Simulation summary

At the r2SCAN level, C on the In site in wurtzite indium mononitride (charge state +1, C relaxed off-center) shows an on-site force constant of C (softest direction) of 19.3 eV/Å², an on-site force constant of C (intermediate direction) of 31.7 eV/Å² and an on-site force constant of C (stiffest direction) of 34.0 eV/Å².